cubic aluminum nitride (AlN) (space group #216) | an estimate of the branch point | height of the branch point above the valence-band top 2.80 eV